Calculated properties

| Crystal | Symmetry | Case | Method | Remark | Result |
|---|---|---|---|---|---|
| Ir(111), with a quarter layer of O in fcc hollows (2×2) | - | Br atom (bonded to Ti) of intact adsorbed TiBr4, coverage 0.98 per nm² | r2SCAN on r2SCAN+rVV10 geometries | at best metastable, as a reacted form is lower; a bond of the surface opens | ground-state partial charge on Br from Bader analysis -0.48 e; Bader charge on Br in the core-hole state, including the charge of the hole 0.07 e; gain in QTAIM electron population of the adsorbate due to the core hole (exaggerates the charge transfer) 0.76 |
| hafnium nitride (HfN) | Fm-3m, cubic | Br_i center, most stable site, Br takes a site of N and pushes that atom out, Br next to 4 N and 6 Hf, host N displaced off the lattice sites | DFT (r2SCAN) | - | Bader charge on Br -0.81 e; QTAIM atomic basin volume of Br 17.1 Å^3 |
| tungsten carbide (WC) | P-6m2, hexagonal | diffusion of interstitial Br, at rest Br takes a site of C and pushes that atom out, at the highest saddle for diffusion in three dimensions, Br next to 3 C and 4 W | DFT (r2SCAN) | - | Bader charge on Br -0.28 e; QTAIM atomic basin volume of Br 11.6 Å^3 |
| excess bromine atom in a-Ru50Ta50 | - | in one cell, at the highest saddle of the easiest endless path, with nearby atoms Ru 2.36, Ru 2.42, Ta 2.54, Ta 2.54, Ta 2.61, Ta 2.64 Å away | DFT (r2SCAN) | a learned potential made the glass | Bader charge on Br -0.78 e; approximate partial volume of Br 23.8 Å^3; maximum atomic displacement in the host (occurring for Ru) 1.65 Å |
| clean h-La2O3(0001) surface | - | Br atom (bonded to 2 La of the surface; accepting an H bond from O) of reacted HBr (split into Br (on La) and H (on O)), coverage 0.83 per nm² | r2SCAN on r2SCAN+rVV10 geometries | other products may be lower | ground-state partial charge on Br from Bader analysis -0.77 e |
| pristine Mo(110) | - | Br atom (bonded to 3 Mo of the surface) of adsorbed atomic Br, coverage 0.89 per nm² | r2SCAN on r2SCAN+rVV10 geometries | - | ground-state partial charge on Br from Bader analysis -0.56 e; Bader charge on Br in the core-hole state, including the charge of the hole -0.07 e; gain in QTAIM electron population of the adsorbate due to the core hole (exaggerates the charge transfer) 0.51 |
| 2×1-reconstructed Si(100) slab with both atoms of every dimer singly Br-terminated | - | surface Br atom (bonded to Mo of the adsorbate; 2.5 Å above the adsorbate-free surface's top heavy atom) beside reacted MoO2Cl2 (turned into BrCl2MoO2 (with Br from the slab, on Si)), coverage 0.85 per nm² | r2SCAN on r2SCAN+rVV10 geometries | other products may be lower | ground-state partial charge on Br from Bader analysis -0.35 e |
| hydroxylated MgO(111) substrate with 13.1 × 10¹⁴ bridging OH groups/cm² | - | Br atom (no bond to the surface; accepting 3 H bonds from O) of reacted HBr (split into Br (with no bond to the surface) and H (on O)), coverage 1.09 per nm² | r2SCAN on r2SCAN+rVV10 geometries | other products may be lower | ground-state partial charge on Br from Bader analysis -0.76 e; Bader charge on Br in the core-hole state, including the charge of the hole 0.07 e; gain in QTAIM electron population of the adsorbate due to the core hole (exaggerates the charge transfer) 0.17 |